First-principles data

r²SCAN+rVV10 predicts that Ag<sub>3</sub>VSe<sub>4</sub> (Pmn2<sub>1</sub>) has a magnetic moment per atom of 0.00 μB per atom.